First-principles data

interstitial O near the interface of amorphous Al2O3 on amorphous InGaZnO4, 2.3 Å into the amorphous InGaZnO4 from interface 1, bonded to 2 O at charge +2, bonded to 2 Ga + 1 Zn at charge -2 / TASK (remark: one site in one model; shallow levels aren't counted; includes a wider rearrangement of the stack; the defect moves or rebonds away from this site) / stable charge state at the VBM of amorphous InGaZnO$_{4}$: 0.00 e / q at E$_{F}$ = E$_{CBM}$ of amorphous InGaZnO$_{4}$: -2 e
an O vacancy with added Cl near the interface of amorphous SiO2 on amorphous InGaZnO4, 0.8 Å into the amorphous InGaZnO4 from interface 1 / HSE (remark: one site in one model; shallow levels aren't counted) / stable charge state at the VBM of amorphous InGaZnO$_{4}$: 3 e / q at E$_{F}$ = E$_{CBM}$ of amorphous InGaZnO$_{4}$: 1 e